TASK run on oxygen vacancy near the a-SiO2/a-InGaZnO4 interface, 6.3 Å from interface 2 on the amorphous InGaZnO4 side (remark: one site in one model; the glass itself may hold the carrier; an unsure charge correction; a lower structure may be missing; the same calculation in HSE06 missed its lab check) finished: E_t − E_v (+2/0), a-InGaZnO4 = 2.35 eV
DFT-r2SCAN run on ruthenium (Ru) (No. 194), free-standing [0001] NW (diameter 1.22 nm), temperature 300 K, axial current flow, 37 atoms in the 1D unit cell (remark: not checked against measurements; magnetic here, unlike the bulk, perhaps spuriously; functionals differ widely on its moments; the k-mesh may miscount a channel) finished: ballistic conductance G_b with E_F shifted by -0.2 eV = 12.0 G₀, ballistic conductance G_b with E_F shifted by -0.1 eV = 10.6 G₀, ballistic conductance G_b with E_F shifted by +0.1 eV = 9.00 G₀, ballistic conductance G_b with E_F shifted by +0.2 eV = 10.1 G₀